Simulation summary

CsK₂Au₂ [Cmc2₁, orthorhombic], (1 0 0) facet, 5.1 Å film / HSE06 hybrid DFT (remark: doubtful: it includes the strain energy of another functional's geometry) / surface energy: 0.1 J/m²